| crystal | system | functional | remark | mean anion displacement between the two polarization states, relative to the cations [Å] | path-averaged dynamical charge of the anion [e] |
|---|---|---|---|---|---|
| polar orthorhombic (Pca21) HfO2 with Si on 6.25% of the cation sites and uncompensated vacancies on 1.56% of the O sites | stress-free, one quasi-random Hf30Si2O63 cell, uniform polarization reversal through the tetragonal structure | r2SCAN+rVV10 | the tetragonal structure is distorted | 0.484 | -1.91 |